With HISS, we obtain for P replacing O in alpha-alumina (R-3c) (total magnetic moment 1 μB for q = +4 and 0 μB for q = +3) (remark: it has rearranged away from the named sites; an unsure charge correction; such values missed their lab check) an E_rel (q = +4, from the q = +3 geometry) of 1.81 eV, a HR factor, q = +4, starting at the q = +3 geometry of 35, an energy of the effective phonon mode at charge +4, 1D configuration coordinate for the +4/+3 transition of 46 meV, an E_rel (q = +3, from the q = +4 geometry) of 1.89 eV, a HR factor, q = +3, starting at the q = +4 geometry of 32 and an energy of the effective phonon mode at charge +3, 1D configuration coordinate for the +4/+3 transition of 53 meV.
Calculations on the reaction O-H* + HfCp(OMe)3 → O-Hf(C5H5)(OMe)2* + MeOH (HfCp(OMe)3 = (cyclopentadienyl)trimethoxohafnium) on amorphous HfO2 with 6.7 OH per nm² (1.19 nm² cell, gas at 10 Pa) with transition-state theory on ωB97M-V//r²SCAN+rVV10 (remark: r2SCAN+rVV10 missed its lab check on sticking probabilities; includes a surface proton's move; one patch of a glass that a learned potential made) yield a log₁₀ of the net reaction rate per surface site (s⁻¹) at 150 °C, side reactions ignored of 1.3, a log₁₀ of the net reaction rate per surface site (s⁻¹) at 250 °C, side reactions ignored of 3.9, a log₁₀ of the net reaction rate per surface site (s⁻¹) at 350 °C, side reactions ignored of 4.1 and a log₁₀ of the net reaction rate per surface site (s⁻¹) at 450 °C, side reactions ignored of 4.0.
With B2GP-PLYP-D3(BJ)//ωB97X-D3(BJ), we obtain for the gas-phase dissociative electron attachment e⁻ + TeHMe → TeH⁻ + CH3 (remark: not checked against measurements) a thermochemical threshold Eth(0 K) of 0.20 eV.
With harmonic transition-state theory on optB88-vdW//rev-vdW-DF2, we obtain for the reaction CH2CNH* → CH2CN* + H* on Cu(111) (remark: the same calculation in rev-vdW-DF2 missed its lab check on barriers) a log10(k1/s⁻¹), forward step, T = 200 °C of 8.4, a log10(k1/s⁻¹), forward step, T = 300 °C of 9.5, a log10(k1/s⁻¹), forward step, T = 400 °C of 10.3, a log10 of the reverse reaction rate per site in s⁻¹ at unit coverages and 300 °C of 6.4 and a log10 of the reactive sticking coefficient at 300 °C of -2.5.
With ωB97X-D3(BJ), we obtain for the transition state of the gas-phase reaction Mo(CO)5 + Si(OH)(CH3)(OSiH3)2 → MoH(OSi(CH3)(OSiH3)2)(CO)5 (singlet path; second reactant: a molecular model of a silanol beside a methyl; surface modeled: a low-k organosilicate) a H···O separation in the bond undergoing cleavage of 1.53 Å, a H–O Mayer BO (bond being broken) of 0.19, a forming Mo–H bond length of 1.71 Å, a Mo–H Mayer bond order (forming bond) of 0.50, a forming Mo–O bond length of 2.20 Å and a Mo–O Mayer bond order (forming bond) of 0.44.
Calculations on a Zn atom (bonded to 4 O at 1.94 to 1.98 Å) in gallium zinc oxide (amorphous, 1 Ga per 2 Zn) (melt-quench model no. 2, without defects) with DFT-r2SCAN (remark: such values missed their lab check; a learned potential made the glass) yield a ⁶⁷Zn NMR quadrupolar coupling parameter C_Q of -22.0 MHz and a ηQ of 0.59.
With DFT-r2SCAN, we obtain for orthorhombic TiSi2 (titanium disilicide) (Fddd) (C54-type structure, setting with b < a < c) a Bader charge of Ti (on the site beside 10 Si) of 1.21 e and a Bader charge of Si (on the site beside 5 Si and 5 Ti) of -0.61 e.
Calculations on the gas-phase reaction Mo(O)HBr3 → MoOBr2 + HBr with PBE0-D3(BJ) (remark: not checked against measurements) yield a ΔH(298 K) of reaction of 68.8 kJ mol⁻¹ and an entropy change of the reaction at 298 K and 1 bar of 160 J/(mol K).
Calculations on an O vacancy near the interface of amorphous SiO2 on amorphous InGaZnO4 (1.6 Å into the amorphous SiO2 from interface 1, total charge 0, reaction: the O vacancy + H2 → 2 H on its cations) with HISS (remark: one path at one site in one model; the bonds that change differ from those named; may include a change elsewhere in the stack; not checked against measurements) yield an energy of the reaction-path starting point relative to the neutral site and H2 at infinite separation of 0.00 eV, a transition-state energy relative to the isolated neutral site and gas-phase H2 of 1.91 eV and a final-state energy on the reaction path, measured from the unreacted neutral site and isolated H2 of -0.65 eV.
With r²SCAN-D4//ωB97X-D3(BJ), we obtain for gaseous YCl3(NH3) (name: amminetrichloroyttrium) (remark: not checked against measurements) a vertical IE of 10.08 eV, an adiabatic ionization energy of 9.81 eV, a vertical electron affinity of 0.42 eV, an AEA of 0.65 eV and a vertical detachment energy (VDE) of the anion of 1.29 eV.
With ωB97M-V//r²SCAN+rVV10, we obtain for AlMe3 adsorbed on β-Si3N4(0001) with 6.0 F and 6.0 NH per nm² (coverage 0.67 per nm², reacted: split into AlC2H6F (with F from the surface, unbound) and CH3 (on Si), 1 Al-C bond opened) (remark: not checked against measurements; counts from the monomer, though the vapour can be largely dimers; other products may be lower) an E_ads for reactive adsorption from the gas phase (negative if exothermic) of -0.98 eV.
Calculations on gaseous Zn(SiH3)⁺ (singlet, cation of: (silyl)zinc) with ωB97X-D3(BJ) yield a zero-point energy correction of 0.673 eV, a min. harmonic vib. freq. of 268 cm^-1 and a maximum harmonic vibrational wavenumber of 2338 cm^-1.
Calculations on Ti at the Cu(111)/C-terminated 3C-SiC(-1-1-1) coincidence interface (interfacial solute density of one atom per 0.72 nm², 13:9 surface cells in coincidence at 13.9°, SiC side strained by -1.4% and -1.4%) with DFT-r2SCAN (remark: this method missed its lab check; an idealized interface, with no sites tried inside the SiC; includes a transfer of charge that parted faces wouldn't have) yield a Rice-Wang embrittlement energy per solute atom, signed negative for embrittlers and positive for cohesion enhancers, solute ending up on the SiC fracture surface of -1.22 eV and a segregation-induced change in W_sep per unit area (solute staying on the SiC fracture surface) of -0.27 J m⁻².
Calculations on interstitial-type H defect near the interface of an orthorhombic HfO2(100) layer on non-crystalline SiO2 (0.8 Å into the amorphous SiO2 from interface 2, bonded to 1 O at charge +1, bonded to 2 Hf at charge -1, Fermi level at the VBM of orthorhombic HfO2, against H2 molecules) with DFT-r2SCAN (remark: one site in one model; not checked against measurements) yield an E_f (q = +1) of -3.17 eV.
Calculations on a Zn atom (neighbours O at 1.87 and 1.98 Å; nearest metal Ga at 2.96 Å; 1.67 Å from the defect) with the most spin in its sphere at an O vacancy (charge +1; the missing O was bonded to 2 In, 1 Ga and 1 Zn; nearest metals Zn at 1.7 Å, Ga at 1.9 Å, In at 2.3 Å, In at 2.7 Å and Zn at 3.8 Å) in amorphous InGaZnO4 with a low mass density of 5.53 g cm⁻³ with DFT-r2SCAN (remark: not checked against measurements; a learned potential made the glass; the isotropic part lacks core polarization; this form is never the stable one in HSE06) yield an A_iso(⁶⁷Zn) of 446 MHz, a ⁶⁷Zn hyperfine tensor eigenvalue closest to zero of 435 MHz, an intermediate-magnitude principal value of the ⁶⁷Zn hyperfine tensor of 436 MHz and a ⁶⁷Zn hyperfine principal value (largest in magnitude) of 467 MHz.
With r²SCAN-D4//ωB97X-D3(BJ), we obtain for gaseous RhClBr2⁺ (quartet, cation of: dibromochlororhodium) (remark: a ground state's spin is unsure; the ion may have a lower form) an E_elec(S = 1/2) − E_elec(S = 3/2) of 0.31 eV.